Calculated properties

PBEsol gives GeSi7 (space group P3m1) a lattice constant a of 3.842 Å, a lattice constant c of 12.70 Å, a density of 2.754 g/cm³ and a mean distance to the nearest neighbour of 2.357 Å.
r²SCAN predicts that Ba2TiSnO6 (space group P4/mmm) has a lattice constant a of 5.744 Å, a lattice constant c of 4.079 Å, a density of 6.630 g/cm³ and a mean distance to the nearest neighbour of 2.176 Å.
rVV10 predicts that InGa3Te4 (space group P3m1) (+1.5% strain applied along the [1-100] axis) has a lattice constant a of 4.282 Å, a density of 5.232 g/cm³, a mean distance to the nearest neighbour of 2.675 Å, a shortest distance from In to its first shell of neighbours of 2.660 Å, a longest distance from In to its first shell of neighbours of 2.872 Å and a mean transverse strain of -0.453 %.
PBE gives InGaS3 (space group C2/m) a lattice constant a of 16.81 Å, a lattice constant b of 3.798 Å, a lattice constant c of 7.221 Å, a density of 4.131 g/cm³, a mean distance to the nearest neighbour of 2.364 Å and a β of the conventional cell of 101.7 °.
Experimentally, InSb (F-43m) has a = 6.48 Å (cubic) and a density of 5780 kg/m³, or 5.78 g/cm³ (zincblende, 298 K). PBEsol predicts that indium antimonide-I has a lattice constant a of 6.497 Å, a density of 5.730 g/cm³ and a mean distance to the nearest neighbour of 2.813 Å.
PBEsol predicts that GeSi9C2 (space group Pm) has a lattice constant a of 6.269 Å, a lattice constant b of 3.553 Å, a lattice constant c of 8.771 Å, a density of 2.970 g/cm³, a mean distance to the nearest neighbour of 2.087 Å and a β of the conventional cell of 90.15 °.
PBEsol gives YScInN3 (space group P3m1) a lattice constant a of 3.319 Å, a lattice constant c of 7.942 Å, a density of 6.371 g/cm³ and a mean distance to the nearest neighbour of 2.304 Å.
In experiments on Cs2Se (phase not stated) at ambient pressure, the density is 4.39 g/cm³ (pycnometric). PBE gives Cs2Se (cesium selenide) (space group P63/mmc) (external pressure of 2 GPa) a lattice constant a of 5.909 Å, a lattice constant c of 7.664 Å, a density of 4.940 g/cm³, a mean distance to the nearest neighbour of 3.552 Å, a shortest distance from Se to its first shell of neighbours of 3.412 Å and a longest distance from Se to its first shell of neighbours of 3.412 Å.
PBE gives tetragonal double perovskite Sr2CdWO6 (external pressure of 10 GPa) a lattice constant a of 5.633 Å, a lattice constant c of 8.295 Å, a density of 7.161 g/cm³, a mean distance to the nearest neighbour of 2.070 Å and a mean distance from the Cd site to its 6 nearest neighbours of 2.223 Å.
PBEsol gives In2AuGaP4 (space group Pmm2) (+2.4% biaxial strain in the (100) plane) a lattice constant a of 3.952 Å, a lattice constant b of 8.399 Å, a lattice constant c of 5.643 Å, a density of 5.498 g/cm³, a mean distance to the nearest neighbour of 2.427 Å and a shortest distance from Ga to its first shell of neighbours of 2.392 Å.
PBE predicts that MoCr2Si6 (space group C222) (-2.4% isotropic strain within the (001) plane) has a lattice constant a of 4.397 Å, a lattice constant b of 7.569 Å, a lattice constant c of 6.529 Å, a density of 5.632 g/cm³, a mean distance to the nearest neighbour of 2.482 Å and a shortest distance from Si to its first shell of neighbours of 2.460 Å.
PBE+D3(BJ) predicts that WZrS4 (space group P-6m2) (+1.5% biaxial strain in the (0001) plane) has a lattice constant a of 3.384 Å, a lattice constant c of 12.02 Å, a density of 5.622 g/cm³, a mean distance to the nearest neighbour of 2.499 Å, a shortest distance from Zr to its first shell of neighbours of 2.536 Å and a longest distance from Zr to its first shell of neighbours of 2.536 Å.